Simulation summary

amorphous SiO<sub>2</sub> surface with a coverage of 4.1 OH/nm², etch step (*O)SiF3 + HCOOH(g) → *OH + SiF3(OCHO)(g) (HCOOH breaking the last Si-O back bond; once the site has reacted with 2 HF), at the silicon atom originally bound to fluorine at 1.56, 1.57 and 1.57 Å and to oxygen at 1.60 Å, with the 1.60 Å bond being cleaved, 1.45 nm² slab model by HSE06-D3(BJ)//r2SCAN+rVV10 (remark: not checked against measurements; a better way to the gas may need less; one patch of a glass that a learned potential made; one site of one small amorphous model; the surface is metastable, as it has a lower form) => desorption energy of the gaseous product 0.38 eV